DFT results

When BeMgGe2As4 in I-42m is calculated with r2SCAN+SOC, the volume is 22.1 Å³/atom.
When Ti4WRu3 in P4/mmm is calculated with MACE-MPA-0 (machine-learned potential) (remark: without LO-TO splitting), the top optical phonon is 329 cm-1.
When SrNi2Zn3 in P6/mmm is calculated with DFT (r2SCAN), the energy of formation is -0.22 eV/atom.
When ZnGa3 in I4/mmm is calculated with DFT (LDA), the density of states within about 0.2 eV of the Fermi level is 0.355 states/eV per atom and the mean Fermi velocity is 15.01 10⁵ m/s.
When trigonal Ti3NbCN3 in P3m1 is calculated with PET-OMat-S (machine-learned potential), the lowest optical phonon at the zone centre (negative if imaginary) is 101.0 cm⁻¹.
We ran DFT (PBEsol) on tetragonal IrCoLuGe2 in I-4m2 (+0.75% (001) biaxial strain) (remark: without LO-TO splitting) and found that its top optical phonon is 306 cm-1.
When orthorhombic InZnScO4 in Imma is calculated with DFT (PBEsol), the bulk modulus is 155 GPa.
We ran DFT (r2SCAN) on tetragonal ZnAuZr in I4mm and found that its bulk modulus is 128 GPa.
We ran DFT (r2SCAN) on trigonal Cd2RaSb2 in P-3m1 (at p = 2 GPa) (remark: without LO-TO splitting) and found that its top optical phonon is 143 cm-1.
When monoclinic GaFrS2 in C2/c is calculated with DFT (PBEsol), the static permittivity is 8.8.
When Ni2In in Fd-3m is calculated with DFT (r2SCAN), the lattice constant a is 6.884 Å, the density is 9.454 g/cm³ and the mean distance to the nearest neighbour is 2.574 Å.
We ran DFT (r2SCAN) on orthorhombic InCu2La2 in Immm (remark: without LO-TO splitting) and found that its top optical phonon is 158 cm-1.
When monoclinic Ta6O in C2/m (-2.4% (001) biaxial strain) is calculated with HSE12s+SOC, the volume is 15.8 Å³/atom.
When cubic ordered PbSe0.25S0.75 in Pm-3m is calculated with DFT (LDA), the energy of mixing from PbSe and PbS in the Fm-3m structure is 10.26 meV/atom.
When rhombohedral ZnCd4STe4 in R3m (-1.5% (11-20) biaxial strain) is calculated with Stillinger-Weber (force field) (remark: without LO-TO splitting), the top optical phonon is 343 cm-1.
We ran PBEsol+D3 on monoclinic NaC2Se2 in C2/m and found that its volume is 23.3 Å³/atom.
We ran DFT (r2SCAN) on orthorhombic Ni4Fe in Immm (+1.5% (100) biaxial strain) (remark: without LO-TO splitting) and found that its top optical phonon is 265 cm-1.
When rhombohedral In2NP in R3m is calculated with DFT (r2SCAN), the volume is 20.3 Å³/atom.
When monoclinic Pt2BrCl5I2 in Cm is calculated with HSE06+D3(BJ) (remark: doubtful), the mean electron mass is 0.50 m_e.
We ran r2SCAN+D3(BJ) on monoclinic ZnCsSbBr4Cl2 in C2 and found that its energy of formation is -1.32 eV/atom.
When Pb2HfZrO6 in P1 (at 1.5 GPa) is calculated with hybrid DFT (HSE06), the lowest optical phonon at the zone centre (negative if imaginary) is 24.88 cm⁻¹.
We ran DFT (PBEsol) on CuIn4AlS8 in P-42m and found that its shear modulus (Hill average) is 19.44 GPa, its Young's modulus (Hill average) is 49.34 GPa, its elastic constant C11 is 51.92 GPa, its elastic constant C12 is 28.71 GPa and its elastic constant C13 is 27.75 GPa.
When Cd3Be3S2Se4 in P3m1 is calculated with DFT (PBEsol), the volume is 21.1 Å³/atom.
When rhombohedral InLi2RbCl6 in R-3 is calculated with PET-MAD-S 1.6 (machine-learned potential), the volume is 27.8 Å³/atom.
When tetragonal Mn2BaSb2O in P4/mmm (lattice parameters set to BaMn2As2O values) is calculated with DFT (PBEsol), the mean distance to the nearest neighbour is 2.427 Å and the mean distance from the Sb site to its 4 nearest neighbours is 2.625 Å.
When Ti2MoSi2 in C2/m is calculated with PET-MAD-S 1.6 (machine-learned potential) (remark: doubtful: it relaxed to a cell whose proportions differ from the given one's by over 8%), the volume is 14.7 Å³/atom.
We ran PET-OMat-S (machine-learned potential) on MgZn2Al3 in Cmmm (on the lattice of MgZn2Ga3) (remark: without LO-TO splitting) and found that its top optical phonon is 273 cm-1.
When orthorhombic CdSr2Se3 in Immm is calculated with hybrid DFT (HSE06), the energy of formation is -1.66 eV/atom.
When rhombohedral Bi4Ir4TeSe3 in R3 is calculated with optB88-vdW (remark: without LO-TO splitting), the top optical phonon is 195 cm-1.
When Ti3S2Se4 in P3m1 (+0.5% biaxial strain in the (0001) plane) is calculated with BEEF-vdW, the density of states within about 0.2 eV of the Fermi level is 0.284 states/eV per atom, the energy relative to the unstrained cell is 0.276 meV/atom and the mean in-plane stress, positive in tension is 0.591 GPa.
We ran DFT (PBEsol) on In2PbI3Cl3 in P1 and found that its bulk modulus is 9 GPa.
We ran hybrid DFT (HSE06) on tetragonal Pb2RhRuBa2 in P-4m2 and found that its volume is 29.8 Å³/atom.